- BaCa4Co2N4 in P4/ncc: DFT (r2SCAN) compression modulus 71 GPa
- Ca4SiP4 in P42/nmc: r²SCAN shifted to the HSE06 gap static index of refraction (electronic only) 2.83, electronic contribution to the dielectric constant 8.02, refractive index n (λ = 589 nm) 3.38, Δn (long-wavelength limit) 0.049, refractive-index anisotropy at 589 nm 0.191, direct absorption edge (α = 1 μm⁻¹) 1.81 eV
- Sr2Pt2Ge in Fdd2: DFT (r2SCAN) stiffness matrix element C11 108 GPa, stiffness matrix element C12 61.8 GPa, stiffness matrix element C13 45.1 GPa, stiffness matrix element C22 123 GPa, stiffness matrix element C23 44.8 GPa, stiffness matrix element C33 99.5 GPa
- Pd4AuS in C2/c: DFT (r2SCAN) Bader partial charge averaged over Pd sites 0.11 e, Bader partial charge averaged over Au sites -0.18 e, Bader partial charge averaged over S sites -0.28 e
- YNiRh in Imma: DFT (r2SCAN) lightness (L*) 81, CIELAB red-green coordinate a* -1, yellowness (b*) 1, CIELAB chroma 2
- CoSeS in Pmn21: DFT (r2SCAN) E_f -0.4 eV atom⁻¹
- Tl3Ac2PuSe6 in C2/m: r²SCAN+rVV10 6d-projected electron count per Pu site in the occupied bands 2.0, 5f-projected electron count per Pu site in the occupied bands 5.3, DOS-weighted average of E − E_VBM over occupied Pu 5f states -0.55 eV, 4p-projected electron count per Se site in the occupied bands 4.5, DOS-weighted average of E − E_VBM over occupied Se 4p states -2.18 eV
- Cs5TlF6 in C2/m: r²SCAN shifted to the HSE06 gap + spin-orbit coupling static index of refraction (electronic only) 1.60, electronic contribution to the dielectric constant 2.57, refractive index n (λ = 589 nm) 1.62, Δn (long-wavelength limit) 0.001, refractive-index anisotropy at 589 nm 0.001, Abbe number 45
- Au3Bi2Sb2 in C2/m: r²SCAN+rVV10 plasma frequency ωp 5.78 eV, rms band velocity at the Fermi level 9.29 ×10⁵ m/s, bulk resistivity × electron mean free path 14.5 ×10⁻¹⁶ Ω m², lowest plasma frequency ωp 4.25 eV, largest principal value of ωp 7.00 eV, resistivity–mean free path product along the best axis 10.7 ×10⁻¹⁶ Ω m²
- Sc3CoNi in Pmmn: DFT (r2SCAN) maximum ρλ over the transport axes 108 ×10⁻¹⁶ Ω m²
- Sc3Pd2Si4 in C2/m: DFT (r2SCAN) stiffness matrix element C46 -5.6 GPa
- Ni2Si in Cmcm: DFT (r2SCAN) interband part of Im ε(ω) at a photon energy of 3 eV 8.8, interband part of Im ε(ω) at a photon energy of 5 eV 7.7